First-principles data

Compound & Space group & Case & Theory & Remark & Result \\
\hline
[Ce(C$_{6}$H$_{5}$O$_{3}$)(H$_{2}$O)$_{6}$]2+ in water & - & dodecahedral, doublet, ligand bound by 1 carbonyl O and 1 phenolic O; ligand, in any protonation state: maltolate & ωB97M-V/SMD//B3LYP-D4 with no outer waters & - & q$_{IAO}$(Ce) 1.47 e; intrinsic atomic orbital charge on the maltolate ligand -0.41 e; average IAO charge per water ligand 0.16 e; IAO charge on the most positive H 0.429 e; spin population at the Ce center 1.01 \\
amorphous SiO$_{2}$ surface with 4.1 OH groups per nm² & - & band of the bend of OH bonded to Si (the highest in wavenumber of 3 such; one mode per cell) at the reacting site before the step O-H* + SiMe3(NEt2) → O-SiMe2(NEt2)* + CH4, supercell cross-section 1.5 nm² & rev-vdW-DF2 & such values missed their lab check in r2SCAN+rVV10; one small patch, and a learned potential made the glass & harmonic normal-mode frequency 1143 cm^-1 \\
AlN(10-10), with one NH2 on each top Al and one H on each top N & - & band of the scissor of NH2 bonded to Al (the lower in wavenumber of 2 such; 2 modes per cell) at the reacting site after the step N-H* + N-Hf(NH2)3* → (N)2Hf(NH2)2* + NH3 (earlier: HfCl4 binds at N-H and loses Cl as HCl, then NH3 replaces the grafted group's Cl with NH2, releasing HCl (three times)), 0.9 nm² cell & r2SCAN+rVV10 & the product may have lower forms & lowest harmonic normal-mode frequency within the band 1500 cm^-1; ν̃_harm of the band's highest-wavenumber component 1506 cm^-1 \\
ordered Hf$_{0.5}$Zr$_{0.5}$O$_{2}$ & Pc & Mn$_{\mathrm{Hf}}$, polar orthorhombic phase, Hf and Zr in alternate (001) planes, charge -2, spin 5/2, about C1 symmetry, nucleus: O with 2 Zr at 2.07 to 2.20 Å, 1 Hf at 2.15 Å and 1 Mn at 2.34 Å, 2.34 Å from the atom with the most spin & r2SCAN on HSE06 geometries & - & eQV_zz/h at the ¹⁷O nucleus -1.57 MHz; ∫(ρ↑ − ρ↓) dV over the atom's Voronoi cell 0.037 electrons \\
a bilayer of BiTeCl (Cl-Bi-Te from the bottom) on BiTeCl (Te-Bi-Cl from the bottom) in AbC AcB stacking & - & sites lettered from the bottom, anions in capitals & HSE06-D3(BJ) on r2SCAN+rVV10 geometries & not checked against measurements & dipole potential step (upper vacuum relative to lower vacuum) -61.6 mV \\
hydroxyl-covered anatase TiO$_{2}$(001) with a terminal OH density of 4.7 × 10¹⁴ cm⁻² & - & F atom (bonded to Cl) of intact adsorbed ClF3, at a coverage of 0.78/nm² & r2SCAN ΔSCF on r2SCAN+rVV10 geometries & not checked against measurements; the real surface's full reconstruction is left out; partly dissociated, with a bond stretched by over 18%; less sure, as electrons probably drifted into a level that the hole pulls down & core-level F 1s binding-energy shift relative to F bonded to Cl in gaseous ClF$_{3}$, a mean over 3 such atoms -3.67 eV; final-state component of the F 1s core-level shift (CLS) vs. F bonded to Cl in gas-phase ClF$_{3}$, mean of 3 such atoms -2.35 eV \\
F-terminated monoclinic HfO$_{2}$(001) (7.6 bridging F/nm²) & - & F atom (bonded to Hf of the surface) of reacted hexafluorobutadiene (split into C4F5 (on Hf and O) and F (on Hf)), at a coverage of 0.95/nm² & PBEsol ΔSCF on r2SCAN+rVV10 geometries & its lab check passed, but had no case like this; one of several forms of this termination; the surface is metastable, as it has a lower form; other products may be lower & F 1s BE (vs. E$_{vac}$ of the adsorbate-free surface, one-point calibration to experiment) 689.79 eV \\
unpassivated Ta(110) surface & - & reaction ZnEt2 → ZnEt* + Et* (dissociative adsorption), periodic surface cell, 1.23 nm² & r2SCAN+rVV10 & not checked against measurements & reactant adsorption energy (negative if bound) -2.03 eV; E(product) − E(separated reactants) -3.13 eV; E(product, best site found) − E(separated reactants) -3.24 eV \\
antipolar o-Hf$_{0.5}$Zr$_{0.5}$O$_{2}$ (Pbca) with 12.5% Sc cation substitution compensated by 3.12% vacancies on the O sublattice & - & lattice-matched to the polar phase's (111) plane under -2% biaxial strain, own minimum-energy orientation, cation disorder from a single Hf$_{14}$Zr$_{14}$Sc$_{4}$O$_{62}$ SQS & r2SCAN+rVV10 & not checked against measurements & shortest pseudocubic lattice parameter 4.979 Å; intermediate pseudo-cubic cell parameter 5.055 Å; longest cell edge in the pseudocubic setting 5.178 Å \\
initially bare a-InGaZnO$_{4}$ after replacement of 7.7 O/nm² with Cl (2 Cl per O replaced) & - & 1.16 nm^2 surface supercell & r2SCAN+rVV10 & a rebuilt layer, which a real surface needn't reach; one patch of a glass that a learned potential made & mean Bader charge before the modification, lifted surface In bonded to 5 Cl of the added atoms 1.84 e; mean Bader charge after the modification, lifted surface In bonded to 5 Cl of the added atoms 1.70 e \\
Ti on Hf's site near the interface of monoclinic HfO2(001) on amorphous SiO2 & - & depth 0.8 Å into m-HfO$_{2}$ measured from interface 2, 7 O neighbours & HSE06 hybrid DFT & one site in one model; one charge is only metastable; a lower electronic state wasn't relaxed; this method missed its lab check & ε(-1/-2) − E$_{VBM}$ (monoclinic HfO$_{2}$) 6.37 eV; ε(-1/-2) below the conduction band minimum of monoclinic HfO$_{2}$ -0.69 eV; -1/-2 CTL referenced to the VBM of amorphous SiO$_{2}$ 6.99 eV; thermodynamic transition level (-1/-2), energy below the conduction band minimum of amorphous SiO$_{2}$ 0.49 eV \\
the reaction Ni(cyclo[C(CHCH3)CHCHCHCH])(EtCp)* → Ni(EtCp)* + cyclo[C(CHCH3)CHCHCHCH]* on Al-terminated NiAl(100) & - & - & harmonic transition-state theory on RPBE//rev-vdW-DF2 & - & lg(k$_{rev}$/s⁻¹) at 300 °C, site-normalised, unit coverages -3.9 \\
interface model of orthorhombic Hf$_{0.5}$Zr$_{0.5}$O$_{2}$(100) on a-SiO$_{2}$ & - & Zr atom (bonded to 6 O at 1.97 to 2.48 Å; 2.2 Å from the defect's centre; 1.5 Å into the orthorhombic Hf0.5Zr0.5O2 from the interface) at an O vacancy with added 2 H (charge +4; 0.7 Å into the amorphous SiO2 from the interface) in a stack & r2SCAN ΔSCF on HSE06 geometries & atoms' shifts narrowly missed their lab check; one small model of the interface; the alloy is an ordered stand-in; the passivant doesn't stay bonded at the defect; a final state kept from drawing electrons into an empty level & Zr 3d CLS referenced to the mean line inside the orthorhombic Hf$_{0.5}$Zr$_{0.5}$O$_{2}$ without the defect 1.50 eV \\
wurtzite-phase Zn$_{0.67}$Mg$_{0.33}$O (0001) layer between two grounded Hf (0001) contacts & - & 8 cation planes across the film, ordered cation sublattice with zigzag chains of the minority species, film's in-plane lattice imposed on hcp Hf, no domain walls & PBEsol on r2SCAN+rVV10 geometries & the same calculation in r2SCAN+rVV10 missed its lab check; an interface reacted; a band edge is near the Fermi level in r2SCAN+rVV10, so carriers may spill into the film; includes any change in the interface's bonding & Δφ$_{Bn}$ on switching P from pointing toward the electrode to pointing away from it -0.11 eV \\
InAlP2 & P-4m2 & Ti on Al's site & HSE06 hybrid DFT & - & nearest-neighbour Ti–P distance, charge state +1 2.40 Å; off-centre displacement of the Ti atom at charge +1 0.01 Å; nearest-neighbour Ti–P distance, charge state 0 2.46 Å; off-centre displacement of the Ti atom at charge 0 0.00 Å; nearest-neighbour Ti–P distance, charge state -1 2.49 Å; off-centre displacement of the Ti atom at charge -1 0.01 Å \\
atomic N adsorbed on bare tetragonal SrTiO3(001), SrO-ended & - & surface coverage 0.83 /nm² & r2SCAN+rVV10 & the real surface's reconstruction is left out; a bond of the surface opens & surface deformation energy 2.48 eV; interaction energy between the deformed adsorbate and the deformed surface -4.69 eV; non-local dispersion part of the adsorption energy -0.07 eV; change in zero-point vibrational energy on adsorption 0.09 eV; ω$_{max}$ of the adsorbate (harmonic) 1102 cm^-1 \\
clean (10$\bar{1}$0) surface of GaN & - & O atom (in O4Ru; bonded to Ru, and to 2 Ga of the surface) of reacted RuO4 (split into O3Ru (on Ga and N) and O (on Ga)), at a coverage of 1.01/nm² & r2SCAN on r2SCAN+rVV10 geometries & other products may be lower; less sure, as electrons probably drifted into a level that the hole pulls down & Q$_{Bader}$ of O (final state, incl. core-hole charge) -0.74 e; gain in QTAIM electron population of the adsorbate due to the core hole (exaggerates the charge transfer) 0.49 \\
F-doped MgZnO$_{2}$ (Pmc2₁), 3.12% F_O, 1.3×10²¹ cm⁻³ & - & ordered alloy, periodic array of neutral dopants, site beside 2 Mg and 2 Zn, at the undoped r2SCAN lattice, site symmetry m, no spin-orbit coupling & LAK on r2SCAN geometries & the same calculation in HSE06 missed its lab check; another form is close in energy, and other methods may prefer it & Drude optical mass parallel to a for the undoped host bands rigidly filled with the same number of conduction electrons 0.496 m_e; b-axis optical effective mass of the pure host with the Fermi level rigidly shifted to give the same electron density 0.514 m_e; cc component of the optical mass tensor for undoped host bands rigidly filled to the same electron density 0.505 m_e \\
Co & P6$_{3}$/mmc & freestanding 0.79 nm (0001) film, slab of 4 atomic layers, ordered Cl adlayer (9.6 atoms/nm²) on the top surface, 300 K, transport along [1$\bar{1}$00] & r2SCAN on rescaled PBEsol geometries & not checked against measurements; a lower magnetic state may have been missed; the adsorbed atoms are so close that they probably repel and overlap & ballistic electrical conductance per unit transverse length 10.2 G₀/nm; area-specific ballistic conductance G$_{bal}$/A 0.989 ×10¹⁵ S/m²; conductance per unit cross section relative to bulk in the ballistic limit 0.961; (σ/τ)/(σ/τ)_bulk at equal constant τ 1.04; relative contribution of the majority spin channel to the total ballistic conductance 56 %; ballistic conductance relative to the clean film along the same crystal direction 0.987 \\
Ru & P6$_{3}$/mmc & W_Ru-H_i pair, cell with 96 lattice sites, defect–defect distance 4.51 Å, 1 bridging host atom, H 6-fold coordinated to Ru & RPBE on rescaled r2SCAN geometries & not checked against measurements & E$_{b}$ (positive if bound) 0.010 eV \\
CoAl & Pm$\bar{3}$m & constant hydrostatic P = 8 GPa, tension ∥ [111], other σ$_{ij}$ relaxed, σ and ε referenced to the state under P alone & r2SCAN meta-GGA & run without spin, though a magnetic state lies lower at the highest stress & transverse strain perpendicular to the loading direction and to [1$\bar{1}$0] at 30% tensile strain -5.7 %; transverse strain perpendicular to the loading direction and to [1$\bar{1}$0] at 32.5% tensile strain -6.2 % \\
cubic InP & F$\bar{4}$3m & (S$_{\mathrm{P}}$ + H$_{\mathrm{i}}$) complex, charge 0, C3v symmetry, further mode above the host's phonon bands: the 3rd highest of 3, largest on a P with 4 In and 1 H as neighbours & r2SCAN meta-GGA & the structure may be metastable in r2SCAN & mode frequency (harmonic) 351 cm^-1 \\
CO loss from adsorbed Ir(hfac)(CO)$_{2}$, Ir(hfac)(CO)$_{2}$* → Ir(hfac)(CO)* + CO*, on Ir(111) at an Al precoverage of 11.2 nm⁻² & - & 1.61 nm² cell, hfac: hexafluoroacetylacetonate & RPBE//rev-vdW-DF2 & the surface itself rearranges; it may split as it lands; the search may have missed a lower arrangement of the layer & activation barrier relative to the adsorbed reactant 1.09 eV \\
Si–N bond cleavage in Si(CH$_{2}$SiH$_{3}$)(OH)$_{2}$-NHSiH$_{3}$ (SiCN cluster model) by HF with HCl in aqueous solution & - & with 3 extra water molecules treated explicitly, 1 mol L⁻¹ preassembled etchant, via an associative pathway & LC-ωPBE-D3(BJ)/SMD//B3LYP-D4 & this method missed its lab check; ωB97M-V's Si-N barriers are far below those from measured etch rates & largest free energy barrier at 25 °C measured from the reactants or any preceding minimum 27.3 kJ/mol; common logarithm of the transition-state theory (TST) rate per bond per second with 1 molar pre-associated etchant at 25 °C 8.0 \\
amorphous Ga-Zn-O with Ga:Zn = 1:1 & - & Ga atom (bonded to 4 O; 3.69 Å from the defect) at an O vacancy (charge +2; the missing O was bonded to 1 Ga and 2 Zn; nearest metals Zn at 2.5 Å, Zn at 2.5 Å, Ga at 2.8 Å, Ga at 3.1 Å and Ga at 3.4 Å) & r2SCAN meta-GGA & such values missed their lab check; a learned potential made the glass; includes a lasting rearrangement of the glass & ⁷¹Ga quadrupole coupling constant (C_Q) -11.2 MHz; electric-field-gradient (EFG) asymmetry η 0.33 \\
reaction HfH(Cp)* → Hf(Cp)* + H* on Hf/N-terminated HfN(100) & - & - & r2SCAN+rVV10//rev-vdW-DF2 & this method puts whole depositions too far uphill & reaction energy relative to isolated adsorbed species, without coadsorbate interactions 0.73 eV \\
O vacancy near an interface of the HfO$_{2}$/SiO$_{2}$/Si(001) stack & - & 0.1 Å into the amorphous SiO2 from interface 3, the second interface of SiO2 with HfO2, at a site bonded to 3 Hf, Fermi level at the VBM of Si, against O2 molecules & HSE06 hybrid DFT & one site in one model; not checked against measurements & formation energy of the +1 charge state 5.62 eV; formation energy of the 0 charge state 5.98 eV \\
bare Al(111) & - & reaction Pt(MeCp)Me3 → Pt(MeCp)Me2* + Me* (dissociative adsorption), 1.10 nm² cell & RPBE//r2SCAN+rVV10 & r2SCAN+rVV10 missed its lab check on barriers; a barrierless path may exist; a higher saddle may lie on the way; a lower path may exist; other bonds change too & energy barrier of the reverse step 1.81 eV \\
gas-phase reaction SiHCl$_{3}$ + CH$_{3}$CH$_{2}$OH → SiCl$_{3}$OCH$_{2}$CH$_{3}$ + H$_{2}$ & - & - & PW6B95-D3(BJ)//ωB97X-D3(BJ) & the same calculation in ωB97M-V missed its lab check on activation energies & ΔH‡ (298 K, singlet path, vs. separated reactants) 107.6 kJ/mol \\
isolated Zr atom on TiN(111) capped with a complete layer of O on the lattice sites of the next N layer & - & - & transition-state theory on rev-vdW-DF2 with r2SCAN+rVV10's prefactor & the same calculation in r2SCAN+rVV10 missed its lab check on barriers; an idealized termination & adatom hop rate per path along the easy diffusion direction at 25 °C 2.6e-07 s⁻¹; adatom hop rate per path along the easy diffusion direction at 100 °C 0.0020 s⁻¹; adatom hop rate per path along the easy diffusion direction at 250 °C 53 s⁻¹; adatom hop rate per path along the easy diffusion direction at 400 °C 15000 s⁻¹ \\
(Sr, Ti)-codoped AlN in the rocksalt structure (8.33% and 8.33% of cation sites, respectively) & - & stress-free, Al$_{40}$Sr$_{4}$Ti$_{4}$N$_{48}$ SQS supercell, one configuration & r2SCAN+rVV10 & not checked against measurements & a-axis length 4.190 Å \\
Ni$_{2}$Al$_{3}$ & P$\bar{3}$m1 & iodine trapped by the aluminum vacancy, most favorable of the nonequivalent Al sites, I surrounded by 5 Ni and 6 Al, counting the cost of creating the vacancy, chemical potentials of I from gaseous I2 and of Al from its elemental phase & RPBE on rescaled r2SCAN geometries & not checked against measurements & heat of solution without zero-point correction 3.44 eV; heat of solution with the ZPE correction calculated in r2SCAN 3.46 eV \\